Simulation summary

Task: estimate the r2SCAN result for CdPbTeO$_{6}$ in P312, trigonal (cell parameters taken from MnPbTeO$_{6}$).
Answer: density of states within about 0.2 eV of the Fermi level 0.441 states/eV per atom

Task: estimate the HSEsol result for Pd5PbP in P4/mmm.
Answer: computed band gap 0.00 eV

Task: estimate the vdW-DF3-opt2 result for ordered SrZr$_{0.5}$Ti$_{0.5}$O$_{3}$ in Fm$\bar{3}$m, cubic.
Answer: computed smallest direct gap 2.456 eV

Q: What does r2SCAN give for ordered Hf$_{0.2}$Zr$_{0.4}$Ti$_{0.4}$O$_{2}$ in R3m, rhombohedral (P = 10 GPa)?
A: The volume is 9.9 Å³ per atom.

Q: What does HSE06 give for ZrPdAuTl in F$\bar{4}$3m, cubic?
A: The energy of formation is -0.50 eV per atom.

Q: What does PET-MAD-S 1.6 (machine-learned potential) give for Cu2HgPbS4 in I-42m (remark: without LO-TO splitting)?
A: The top optical phonon is 297 cm⁻¹.

Task: estimate the LDA result for Cs3AuGe4 in Pmmn (-0.5% uniaxial strain along [010]).
Answer: hole mass (harmonic mean over directions) 0.445 m_e

Task: estimate the r2SCAN result for CrBiSe$_{2}$ in R$\bar{3}$m, rhombohedral (cell parameters taken from CrBiS$_{2}$).
Answer: mean distance to the nearest neighbour 2.511 Å and mean distance from the Se site to its 3 nearest neighbours 2.433 Å

Task: estimate the TM result for KMn$_{2}$Br$_{7}$ in Cmmm, orthorhombic (remark: not the ground state; doubtful: it includes the strain energy of another functional's geometry).
Answer: energy of formation -1.00 eV per atom

Task: estimate the RS-DDH result for Cs$_{2}$InSb in P2$_{1}$/m, monoclinic (uniaxially strained by -1% along [010]).
Answer: computed band gap 0.96 eV

Task: estimate the PBEsol result for Sn$_{2}$Pb$_{2}$HgTe$_{5}$ in Cm, monoclinic.
Answer: volume 31.2 Å³ per atom

Q: What does r2SCAN give for Ba$_{2}$CaMnO$_{6}$ in Fm$\bar{3}$m, cubic?
A: The density of states within about 0.2 eV of the Fermi level is 0.890 states/eV per atom, the spin polarisation near the Fermi level is 99.08 % and the largest spin moment on one atom is 2.238 μB.